First-principles data

ordered In0.5Ga0.5Se0.5Te0.5 (P3m1), -1.5% equibiaxial strain in (0001), other strain components zero by rVV10 -> E_strain 3.636 meV atom⁻¹, mean in-plane normal stress in the tension-positive convention -1.282 GPa
ScSeF (C2/m), +0.75% isotropic strain within the (001) plane by rVV10 -> E_strain 0.723 meV atom⁻¹, mean in-plane normal stress in the tension-positive convention 0.842 GPa
Pd8Te (I4/mmm) by PET-OMat-S (machine-learned potential) -> arithmetic mean of the Voigt and Reuss shear moduli 31.94 GPa, polycrystalline Young's modulus (Hill) 89.60 GPa, elastic modulus C11 232.6 GPa, elastic modulus C12 98.93 GPa, elastic modulus C13 135.6 GPa, elastic modulus C33 180.1 GPa
ordered Sn0.125Si0.375Ge0.5 (P3m1), under 1 GPa by DFT (PBEsol) -> DOS within ~0.2 eV of EF 0.115 states/eV per atom